Computed values

## rhombohedral HfScP2 in R-3m
DFT (LDA) results
density of states within about 0.2 eV of the Fermi level: 0.347 states/eV per atom
mean Fermi velocity: 6.875 10⁵ m/s